{"compound": "CH2C(O)CHC(CH)O on the (100) surface of iridium", "method": "rev-vdW-DF2", "nearest surface Ir distance from adsorbate C [Å]": 2.04, "nearest surface Ir distance from adsorbate O [Å]": 2.09, "maximum C-C bond length within the adsorbate [Å]": 1.49, "longest carbon-oxygen bond length in the adsorbate [Å]": 1.35}